Simulation summary

Crystal & Symmetry & Theory & Result & experimental value \\
\hline
Al$_3$GaAs$_4$ & Pm$\bar{3}$m, no. 221 & GFN1-xTB (tight binding) & shear modulus (Hill average) 28.60 GPa; Young's modulus (Hill average) 77.17 GPa; energy of mixing from AlAs and GaAs in the Fm-3m structure -9.241 meV/atom & - \\
Zn$_3$CdO$_4$ & P$\bar{4}$3m, no. 215 & MACE-MPA-0+D3(BJ) (machine-learned potential) & shear modulus (Hill average) 30.90 GPa; Young's modulus (Hill average) 85.53 GPa; highest zone-centre vibration of the computed cell 501.7 cm⁻¹; energy of mixing from ZnO and CdO in the F-43m structure 16.69 meV/atom & - \\
TaWGe$_2$Si$_2$ & Amm2, no. 38 & MACE-MPA-0 (machine-learned potential) & shear modulus (Hill average) 132.3 GPa; Young's modulus (Hill average) 322.3 GPa; Poisson's ratio (Hill average) 0.218; longitudinal speed of sound in a polycrystal 5.873 km/s; transverse speed of sound in a polycrystal 3.525 km/s; elastic Debye temperature 473.7 K & - \\
In2AlGaO6 & R3 & SevenNet-0 (machine-learned potential) & shear modulus (Hill average) 67.84 GPa; Young's modulus (Hill average) 177.8 GPa; highest zone-centre vibration of the computed cell 626.1 cm⁻¹; energy of mixing from InAlO3 and InGaO3 in the R3c structure 1.544 meV/atom; Poisson's ratio (Hill average) 0.310; longitudinal speed of sound in a polycrystal 6.237 km/s & - \\
W$_3$AlC$_2$ & P6$_3$/mmc, no. 194 & PET-OMAD-S (machine-learned potential) & shear modulus (Hill average) 87.38 GPa; Young's modulus (Hill average) 233.3 GPa; elastic constant C11 313.9 GPa; elastic constant C12 161.2 GPa; elastic constant C13 209.2 GPa; elastic constant C33 360.7 GPa & - \\
Co$_2$NiRuSi$_8$ & P4/mmm, no. 123 & PET-OMat-S (machine-learned potential) & shear modulus (Hill average) 55.75 GPa; Young's modulus (Hill average) 150.1 GPa; highest zone-centre vibration of the computed cell 400.1 cm⁻¹; energy of mixing from Ni3RuSi8 and Co3RuSi8 in the Pm-3m structure -9.203 meV/atom; Poisson's ratio (Hill average) 0.346; longitudinal speed of sound in a polycrystal 6.806 km/s & - \\
Fe$_2$CoCu & Pmmm, no. 47 & EAM (force field) & shear modulus (Hill average) 40.45 GPa; Young's modulus (Hill average) 110.1 GPa & - \\
InAlSb$_2$ & I$\bar{4}$2d, no. 122 & PBE+D3(BJ) & shear modulus (Hill average) 24.96 GPa; Young's modulus (Hill average) 63.81 GPa; elastic constant C11 70.56 GPa; elastic constant C12 36.64 GPa; elastic constant C13 36.80 GPa; elastic constant C33 70.44 GPa & - \\
LiNbO3-type lithium metatantalate & - & PBE & shear modulus (Hill average) 85.57 GPa; Young's modulus (Hill average) 208.5 GPa; elastic constant C11 223.8 GPa; elastic constant C12 49.31 GPa; elastic constant C13 77.64 GPa; elastic constant C33 261.1 GPa & shear modulus 92.02 GPa (trigonal, 298 K, Hill average of single-crystal elastic constants), Young's modulus 200 GPa (approximate value), C11 233 GPa (298 K), C12 47 GPa (single crystal, 298 K, constant field), C13 80 GPa (trigonal, single crystal, constant electric field), C33 275 GPa (single crystal, 298 K) \\
ScInAl2N4 & Pm & PBE & shear modulus (Hill average) 73.55 GPa; Young's modulus (Hill average) 190.4 GPa; highest zone-centre vibration of the computed cell 689.0 cm⁻¹ & - \\
LiYHfZr & P3m1, no. 156 & PET-OMat-S (machine-learned potential) & shear modulus (Hill average) 17.51 GPa; Young's modulus (Hill average) 46.06 GPa; elastic constant C11 84.70 GPa; elastic constant C12 46.53 GPa; elastic constant C13 18.42 GPa; elastic constant C33 56.09 GPa & - \\
SrPd$_2$PAs & P4mm, no. 99 & PET-OMat-S (machine-learned potential) & shear modulus (Hill average) 32.35 GPa; Young's modulus (Hill average) 85.51 GPa; elastic constant C11 133.9 GPa; elastic constant C12 46.38 GPa; elastic constant C13 55.35 GPa; elastic constant C33 138.0 GPa & - \\
In7GaSe8 & Pm & PET-MAD-S 1.6+D3(BJ) (machine-learned potential) & shear modulus (Hill average) 15.40 GPa; Young's modulus (Hill average) 39.31 GPa; Poisson's ratio (Hill average) 0.276 & - \\
SnGe2SeTe2 & P3m1 & PET-OMat-S (machine-learned potential) & shear modulus (Hill average) 17.23 GPa; Young's modulus (Hill average) 43.26 GPa; elastic constant C11 66.60 GPa; elastic constant C12 20.09 GPa; elastic constant C13 20.15 GPa; elastic constant C33 30.64 GPa & - \\
CsKZnS$_2$O$_6$ & R3m, no. 160 & SevenNet-0 (machine-learned potential) & shear modulus (Hill average) 18.01 GPa; Young's modulus (Hill average) 46.57 GPa; highest zone-centre vibration of the computed cell 911.3 cm⁻¹; Poisson's ratio (Hill average) 0.293; longitudinal speed of sound in a polycrystal 4.051 km/s; transverse speed of sound in a polycrystal 2.193 km/s & - \\
In$_3$SbBi$_2$ & P3m1, no. 156 & SevenNet-l3i5 (machine-learned potential) & shear modulus (Hill average) 10.56 GPa; Young's modulus (Hill average) 29.15 GPa; elastic constant C11 55.33 GPa; elastic constant C12 33.30 GPa; elastic constant C13 31.88 GPa; elastic constant C33 60.20 GPa & - \\
AlInO$_3$ & C2/m, no. 12 & SevenNet-l3i5 (machine-learned potential) & shear modulus (Hill average) 61.31 GPa; Young's modulus (Hill average) 160.3 GPa; highest zone-centre vibration of the computed cell 766.1 cm⁻¹; Poisson's ratio (Hill average) 0.308; longitudinal speed of sound in a polycrystal 6.538 km/s; transverse speed of sound in a polycrystal 3.446 km/s & - \\
Hf$_2$GeSiO$_8$ & I$\bar{4}$, no. 82 & SevenNet-l3i5+D3(BJ) (machine-learned potential) & shear modulus (Hill average) 93.32 GPa; Young's modulus (Hill average) 247.3 GPa; elastic constant C11 391.9 GPa; elastic constant C12 189.3 GPa; elastic constant C13 156.4 GPa; elastic constant C33 341.8 GPa & - \\
ZrTiSi$_2$ & Pmn2$_1$, no. 31 & PET-OMAD-S (machine-learned potential) & shear modulus (Hill average) 93.13 GPa; Young's modulus (Hill average) 229.2 GPa; Poisson's ratio (Hill average) 0.230; longitudinal speed of sound in a polycrystal 7.221 km/s; transverse speed of sound in a polycrystal 4.274 km/s; elastic Debye temperature 560.5 K & - \\
AlGa2PAs2 & P1 & GFN1-xTB (tight binding) & shear modulus (Hill average) 24.93 GPa; Young's modulus (Hill average) 62.92 GPa; highest zone-centre vibration of the computed cell 386.9 cm⁻¹; energy of mixing from Ga3PAs2 and Al3PAs2 in the P3m1 structure -31.11 meV/atom; Poisson's ratio (Hill average) 0.262; Vickers hardness (empirical estimate) 3.764 GPa & - \\
KRbSn$_2$O$_3$ & R$\bar{3}$m, no. 166 & MACE-MPA-0+D3(BJ) (machine-learned potential) & shear modulus (Hill average) 18.14 GPa; Young's modulus (Hill average) 43.85 GPa; elastic constant C11 73.05 GPa; elastic constant C12 20.58 GPa; elastic constant C13 6.13 GPa; elastic constant C33 34.33 GPa & - \\
SnSiC2 & P63mc & SevenNet-l3i5 (machine-learned potential) & shear modulus (Hill average) 90.72 GPa; Young's modulus (Hill average) 227.6 GPa; elastic constant C11 278.6 GPa; elastic constant C12 113.3 GPa; elastic constant C13 65.06 GPa; elastic constant C33 345.7 GPa & - \\
InGaAlSb2As & C2 & MACE-MPA-0 (machine-learned potential) & shear modulus (Hill average) 23.52 GPa; Young's modulus (Hill average) 60.82 GPa; highest zone-centre vibration of the computed cell 305.1 cm⁻¹; energy of mixing from InGaAlSb3 and InGaAlAs3 in the Imm2 structure 18.06 meV/atom; Poisson's ratio (Hill average) 0.293; Vickers hardness (empirical estimate) 3.551 GPa & - \\
SnGe$_2$Si$_9$ & P31m, no. 157 & PBEsol & shear modulus (Hill average) 54.58 GPa; Young's modulus (Hill average) 134.4 GPa; highest zone-centre vibration of the computed cell 476.9 cm⁻¹; energy of mixing from SnSi3 and GeSi3 in the P3m1 structure -3.614 meV/atom; Poisson's ratio (Hill average) 0.232; Vickers hardness (empirical estimate) 8.242 GPa & - \\
YInTe$_2$Cl$_2$ & Pc, no. 7 & PET-OMat-S+D3(BJ) (machine-learned potential) & shear modulus (Hill average) 7.81 GPa; Young's modulus (Hill average) 20.02 GPa & - \\
Ta$_2$NbC$_3$ & C2/m, no. 12 & PET-OMAD-S (machine-learned potential) & shear modulus (Hill average) 149.7 GPa; Young's modulus (Hill average) 384.7 GPa; Poisson's ratio (Hill average) 0.284; longitudinal speed of sound in a polycrystal 6.338 km/s; transverse speed of sound in a polycrystal 3.478 km/s; elastic Debye temperature 519.5 K & - \\
TaReS2Te2 & Imm2 & MACE-MPA-0 (machine-learned potential) & shear modulus (Hill average) 24.29 GPa; Young's modulus (Hill average) 64.81 GPa; Poisson's ratio (Hill average) 0.334; longitudinal speed of sound in a polycrystal 3.454 km/s; transverse speed of sound in a polycrystal 1.725 km/s; elastic Debye temperature 201.8 K & - \\
PtCu$_6$ & C2/m, no. 12 & MEAM (force field) & shear modulus (Hill average) 47.77 GPa; Young's modulus (Hill average) 129.8 GPa; Poisson's ratio (Hill average) 0.359; longitudinal speed of sound in a polycrystal 4.431 km/s; transverse speed of sound in a polycrystal 2.078 km/s; elastic Debye temperature 301.2 K & - \\
Si2GeC & P-4m2 & PET-OMat-S (machine-learned potential) & shear modulus (Hill average) 51.93 GPa; Young's modulus (Hill average) 135.2 GPa; Poisson's ratio (Hill average) 0.302; longitudinal speed of sound in a polycrystal 6.931 km/s; transverse speed of sound in a polycrystal 3.692 km/s; elastic Debye temperature 494.2 K & - \\
Pt$_{12}$PdAu$_2$ & C2/m, no. 12 & SevenNet-l3i5 (machine-learned potential) & shear modulus (Hill average) 51.51 GPa; Young's modulus (Hill average) 143.7 GPa; highest zone-centre vibration of the computed cell 168.1 cm⁻¹; energy of mixing from Pt4Pd and Pt4Au in the R-3m structure -8.439 meV/atom & - \\
HfMoN$_2$ & P$\bar{6}$m2, no. 187 & SevenNet-l3i5 (machine-learned potential) & shear modulus (Hill average) 100.8 GPa; Young's modulus (Hill average) 273.1 GPa; elastic constant C11 435.8 GPa; elastic constant C12 243.1 GPa; elastic constant C13 234.6 GPa; elastic constant C33 542.0 GPa & - \\
yttrium(III) oxide & R$\bar{3}$c, no. 167 & MACE-MPA-0+D3(BJ) (machine-learned potential) & shear modulus (Hill average) 59.73 GPa; Young's modulus (Hill average) 156.6 GPa; elastic constant C11 246.8 GPa; elastic constant C12 131.0 GPa; elastic constant C13 88.08 GPa; elastic constant C33 170.9 GPa & Y2O3 (Ia-3): shear modulus 69.6 GPa (ceramic, 298 K, extrapolated to zero porosity), Young's modulus 170 GPa (ceramic) \\